Calculated properties

compound & symmetry & system & functional & remark & ionization potential [eV] \\
\hline
SnBiSbTe4 & R3m & two-dimensional structure, 1 layer & WC & - & 5.03 \\
(010) Sc2In2AlN5 surface & Imm2 & 9.1 Å film & PBEsol & - & 4.23 \\
(110) rock salt caesium fluoride surface & - & 4.3 Å film & PBE+D3 & - & 4.80 \\
(10-10) Tl2As2TiS6 surface & P-3 & 17.2 Å film & PBE & - & 5.40 \\
(11-20) sodium lutetium sulfide surface & R-3m & 7.7 Å film & r2SCAN & - & 5.32 \\
InScO3 & C2/m & (100) surface, 11.5 Å film & PBEsol & - & 6.19 \\
MnP2SnS6 & C2 & two-dimensional structure, 2 layers & rev-vdW-DF2 & - & 5.61 \\
WSSe & R3m & two-dimensional structure, 1 layer & PBE+D3(BJ) & doubtful & 5.77 \\
rhombohedral chromic bromide & - & two-dimensional structure, 1 layer & LDA & - & 6.30 \\
(010) calcium magnesium silicide surface & Pnma & 8.8 Å film & revPBE+D3(BJ) & - & 3.43 \\
(100) WTiO4 surface & Imm2 & 8.0 Å film & r2SCAN & - & 3.45 \\
(110) zinc blende boron monophosphide surface & F-43m & 8.0 Å film & PBE & - & 5.69 \\